ZnZrPbO5 [P-1, #2]
functional: r2SCAN meta-GGA
ρ_calc: 7.150 g/cc
nearest-neighbor distance averaged over all atoms: 2.023 Å
unit cell dimension a: 5.453 Å
b-axis lattice constant: 6.017 Å
unit-cell edge length c: 7.390 Å
average nearest-neighbor distance at the 6-coordinate Zn site: 2.229 Å

Fe7Pd [Im-3m]
functional: v2-sregTM
density of states N(E) averaged over approximately E_F ± 0.2 eV: 0.586 states/eV per atom
spin polarization ratio near the Fermi energy: -50.13 %
maximum atom-resolved spin moment: 2.747 μB

RbK2TlBr4 [P2/m, #10]
functional: r2SCAN meta-GGA
average volume per atom: 37.7 Å³/atom

VSe2 [Pbca, #61]
functional: r2SCAN meta-GGA
ρ_calc: 5.956 g/cc
nearest-neighbor distance averaged over all atoms: 2.539 Å
unit cell dimension a: 6.007 Å
b-axis lattice constant: 12.12 Å
unit-cell edge length c: 6.400 Å
average nearest-neighbor distance at the 7-coordinate V site: 2.602 Å

TiRhZn [C2/c, #15]
functional: HSE06 hybrid DFT
formation energy: -0.67 eV/atom

ordered Cd0.75Mg0.25Se0.25Te0.75 [R3m, #160]
functional: PET-OMAD-S (machine-learned potential)
incompressibility: 41 GPa

RuIn3 [P42/mnm], +1% biaxial strain in the (110) plane
functional: HSE06 hybrid DFT
computed E_g: 0.55 eV

CuZnInSe3 [Cm, #8]
functional: HISS
computed E_g: 1.48 eV

Ti3RuRh2 [P4/mmm, #123]
functional: DFT (PBEsol)
density of states N(E) averaged over approximately E_F ± 0.4 eV: 1.091 states/eV per atom
maximum phonon frequency at Γ (simulation cell): 273.9 1/cm

CdRh2In [R-3m, #166], using the MnRh2In cell parameters
functional: WC
density of states N(E) averaged over approximately E_F ± 0.4 eV: 0.361 states/eV per atom

MgInAlO4 [R3m, #160], +1% [0001] uniaxial strain
functional: PET-MAD-S 1.6+D3(BJ) (machine-learned potential)
average volume per atom: 11.1 Å³/atom

NbNi4 [I4/m, #87]
functional: DFT (PBEsol)
C33: 302.1 GPa
C44: 118.6 GPa
Poisson's ratio (Hill): 0.342
longitudinal wave speed c_L in a polycrystal: 6.028 km/s
transverse wave speed c_T in a polycrystalline solid: 2.955 km/s
θ_D from the mean sound velocity: 436.2 K

Sc2SnS4 [C2/m, #12]
functional: DFT (PBEsol)
average volume per atom: 22.8 Å³/atom

LaRu2Ga2B [P4/mmm]
functional: DFT (PBEsol)
remark: without LO-TO splitting
top zone-centre optical mode: 571 1/cm

Mn2N [Pnnm, #58]
functional: r2SCAN+rVV10
average volume per atom: 9.9 Å³/atom

Ti3Pd5 [P4/mmm, #123], (001) in-plane biaxial strain of -1.5%
functional: MACE-MPA-0 (machine-learned potential)
average volume per atom: 15.6 Å³/atom

Au2CuSbSe4 [I-42m, #121], at p = 0.5 GPa
functional: r2SCAN+SOC
average volume per atom: 25.2 Å³/atom

Mg6SiAl [P4/mmm, #123]
functional: HSE06 hybrid DFT
remark: doubtful: the k-mesh, or the interpolation on it, may be too coarse
density of states N(E) averaged over approximately E_F ± 0.2 eV: 0.344 states/eV per atom

In4Ga2P3Sb3 [Pmm2, #25]
functional: DFT (PBEsol)
remark: without LO-TO splitting
top zone-centre optical mode: 307 1/cm

CaGeS2 [Pm]
functional: MACE-MPA-0 (machine-learned potential)
remark: without LO-TO splitting
top zone-centre optical mode: 233 1/cm

ordered Ba0.75Ca0.25Se [Cmmm, #65]
functional: DFT-LDA
ε_s: 14.9

Ba4N2FI [R-3m, #166]
functional: DFT (PBEsol)
lowest Γ-point phonon frequency excluding acoustic modes (imaginary reported as negative): 21.48 1/cm

Li2ReBr6 [R-3, #148]
functional: rVV10
remark: not the ground state
incompressibility: 20 GPa

TiCo2Al2 [I4/mmm, #139], at p = 6 GPa
functional: HSE06 hybrid DFT
remark: doubtful: it relaxed to a cell whose proportions differ from the given one's by over 8%
magnetic moment per atom: 0.68 Bohr magnetons per atom